BaCa2(CO3)2F2 in No. 63
functional: G₀W₀@r2SCAN (with r2SCAN's spin-orbit coupling added)
computed G0W0+SOC direct band gap: 8.82 eV
computed direct QP gap minus fundamental QP gap (G_0W_0, SOC included): 0.00 eV

Sr3LuIrO6 in No. 167
functional: r2SCAN
ΔE_f: -2.8 eV/atom

LaV3O9 in No. 11
functional: DD-r2SCANH with spin-orbit coupling
computed bandgap energy: 5.0 eV

K2Zn3SiAs4 in C222
functional: r2SCAN
bulk modulus B_0: 33 GPa

PrZnSn in No. 194
functional: r2SCAN
second-largest principal plasma energy ħω_p as a fraction of the largest: 1
solar absorptance α_s (flat surface): 48 %
T_vis (daylight, 10 nm thick film): 25 %
quasi-static Q_LSPR (−ε_1/ε_2) at 250 nm: 0.616
R at 250 nm: 55 %
reflectance contrast between polarisations at 250 nm: 22 points

ScTi2N2 in No. 71
functional: r2SCAN
ρ_ph(300 K) along the best-conducting direction (r2SCAN, SOC-corrected where applicable): 23.51 μΩ cm

LiHf3N4 in No. 139
functional: r2SCAN
ΔE_f: -1.8 eV/atom

Ag2MnGeTe4 in No. 121
functional: r2SCAN
cell volume per atom: 31 Å3/atom

half-Heusler MnCoSb in No. 216
functional: r2SCAN
shear elastic modulus: 61 GPa
Young's modulus E: 153 GPa

Lu3CuGeSe7 in P63
functional: r2SCAN+rVV10
cell volume per atom: 22 Å3/atom

K3SbO4 in P2/c
functional: r2SCANh
ΔE_f: -1.7 eV/atom

BaInSb in No. 62, (210) facet
functional: r2SCAN+rVV10
E_surf: 0.6 J/m^2

Ag2BeSnS4 in No. 121
functional: HSE06
HSE06 Fermi surface complexity factor for electrons: 1
smallest principal electron effective mass (HSE06): 0.21 m0
m_e* (HSE06, heaviest direction): 0.39 m0
minimum vertical separation between the two lowest conduction bands near the CBM (HSE06): 1.63 eV
assured N_v*K* for electrons (HSE06): 1
assured conduction-band density of states effective mass at the HSE06 level: 0.24 m0

ordered Mg0.75Zn0.25S in No. 31
functional: r2SCAN
D_calc: 2.53 g/cc
energy above the lowest-energy combination of other phases: 26 meV per atom
cohesion energy: 3.78 eV/atom

AgCd2InS4 in No. 121
functional: PBEsol, with the gap widened to HSE06's
ion-clamped dielectric constant (E_g increased to the HSE06 value): 5.7
total (electronic + ionic) dielectric constant with the gap shifted to that of HSE06: 9.2

Ag2CuAsTe4 in I-42m
functional: the Boltzmann equation for a metal (on r2SCAN's electron-phonon coupling, with PBEsol's spin-orbit correction)
conduction-electron mean free path at 300 K calculated with r2SCAN plus any correction for spin-orbit interaction: 3.3 nm
ρ_ph(300 K) from r2SCAN with any SOC correction: 166.33 μΩ cm
r2SCAN square-wire resistivity ρ (w = 8 nm, T = 300 K, any SOC correction included): 194.0 μΩ cm
Drude relaxation time at 300 K: 9.2 fs
ratio of worst-direction to best-direction resistivity in r2SCAN, after any SOC correction: 1.58
ρ_ph(300 K) along the best-conducting direction (r2SCAN, SOC-corrected where applicable): 145.94 μΩ cm

Ni4FeS4 in P4mm
functional: r2SCAN
shear elastic modulus: 36 GPa
Young's modulus E: 91 GPa

Cr8Re in No. 139, (210) facet
functional: r2SCAN
E_surf: 2.9 J/m^2

Gd3As2Te in C2/m, temperature: 300
functional: Boltzmann equation in r2SCAN
remark: without scattering by electrons or spins; metallic, and in good metals electrons carry most of the heat; the lattice part leaves out scattering by electrons, so may be too high
avg. lattice thermal conductivity (LTC) at 300 K with the r2SCAN meta-GGA: 9.25 W/(m·K)
r2SCAN BTE phonon thermal conductivity κ_ph in the direction of poorest heat conduction at 300 K: 8.62 W/(m·K)
κ_ph anisotropy ratio (max/min, 300 K, r2SCAN-BTE): 1.15

Gd2SiI2 in P-3m1
functional: r2SCAN
D_calc: 5.72 g/cc
energy above the lowest-energy combination of other phases: -8 meV per atom
cohesion energy: 4.34 eV/atom

Mn6FeCo5 in No. 71, (123) facet
functional: r2SCAN
E_surf: 2.4 J/m^2

gamma-Nb4N3 in I4/mmm
functional: r2SCAN, from the optical spectrum
Drude plasma energy ħω_p: 5.50 eV

ilmenite-type CaPbO3
functional: r2SCAN+U
shear elastic modulus: 48 GPa
Young's modulus E: 127 GPa

Ba3Pd2Au3 in No. 63
functional: PBEsol
magnetization M: 0.0 μ_B/atom

Zn2TeS in R3m
functional: DD-RSH-CAM with spin-orbit coupling
computed excess of the smallest direct bandgap over the fundamental bandgap at the DD-RSH-CAM level: 0.00 eV

TiMnFe4 in No. 156
functional: r2SCAN
maximum on-site magnetic moment: 3.35 μ_B
magnetisation μ_0M: 1.80 T
magnitude of the spin polarization at the Fermi level: 54 %
FM stabilisation energy against the most favourable competing order: 74 meV per magnetic atom

Er2SnC in No. 194
functional: r2SCAN
remark: 4f moments left out
magnetization M: 0.0 μ_B/atom

BiGaO3 in Pcca
functional: r2SCAN+rVV10
shear elastic modulus: 45 GPa
Young's modulus E: 117 GPa

RhPd3Bi8 in P2/m
functional: isotropic Eliashberg theory in r2SCAN
isotropic Eliashberg T_c (r2SCAN): 0.2 K

Mg8Au6Al in No. 148
functional: Meep, on r2SCAN
dense L/S contrast of the mask: 94.8 %
mask-induced best-focus difference between two pitches: 17.3 nm

GdVO4 in No. 141
functional: r2SCAN+U
ΔE_f: -3.2 eV/atom

ScCoSn in No. 62
functional: Meep, on r2SCAN
wire-grid polarizer extinction ratio at 365 nm: 28.9 dB
transmittance of the wire-grid polariser at a wavelength of 365 nm: 65 %